A 2D sheet of triclinic Re₂S₃Se in P1̄ (1L) was studied in r2SCAN+D3(BJ), where its E_f equals -0.58 eV atom⁻¹.
monoclinic Sc₁₀Sb₅As₃Se₂ in Pm was studied in PET-OMAD-S (machine-learned potential), where its E_f equals -1.27 eV atom⁻¹.
Within r2SCAN+SOC, orthorhombic Cu₄In₃Bi in Pmm2 (remark: doubtful: it includes the strain energy of another functional's geometry) is found to have an E_f of 0.05 eV atom⁻¹.
monoclinic Pb₃TiO₅ in P2₁ was studied in DFT (LDA) (remark: doubtful: it includes the strain energy of another functional's geometry), where its E_f equals -1.91 eV atom⁻¹.